According to PET-OMat-S (machine-learned potential), a neutral missing Au atom in PtAuIn₄ (space group R3̄m) (24-atom supercell, elemental reference states) has a formation energy of 1.37 eV.